Compound, Functional, Shortest bond from adsorbate C to surface Ir [Å]
atomic C adsorbed on Ir(211), rev-vdW-DF2, 1.92